Formula & Space group & Theory & Remark & Electronic part of the linear electro-optic coefficient r33 [pm/V] & Electronic part of the linear electro-optic coefficient r22 [pm/V] & Electronic part of the linear electro-optic coefficient r51 [pm/V] & Electronic part of the linear electro-optic coefficient r13 [pm/V] \\
\hline
Bi2Te2S & R3m, No. 160 & r2SCAN and r2SCAN+rVV10 & signs depend on the cell's orientation & -2.48 & -2.15 & -2.15 & -1.30 \\